- hexagonal NbScB4 (space group P6/mmm): DFT-r2SCAN resistivity at 300 K 8.2 μΩ cm
- rhombohedral Pt2Li3 (space group R-3m): DFT-r2SCAN resistivity at 300 K 4.8 μΩ cm
- cubic HgCa3N (space group Pm-3m): DFT-r2SCAN resistivity at 300 K 26.5 μΩ cm
- Y3InN (space group Pm-3m): DFT-r2SCAN resistivity at 300 K 25.1 μΩ cm